First-principles data

BEEF-vdW against the same structure relaxed again predicts that rock-salt ZrN (Fm-3m) (compare: structure) has a BEEF-vdW energy difference, this structure minus the lower one in its trial report of 8 meV atom⁻¹.